Computed values

According to r2SCAN meta-GGA, the asymmetric 61.9° grain boundary (1 -5 5)/(-7 -1 1) (Σ17) in fcc Ag has an excess volume per area of 0.20 Å.